Computed values

When the (201) face of intermetallic Ti6IrGa (Pm-3) is calculated with r²SCAN, the work function is 4.06 eV. When the (11-20) face of manganese iron germanide MnFeGe (P-3m1) is calculated with r²SCAN, the work function is 4.50 eV.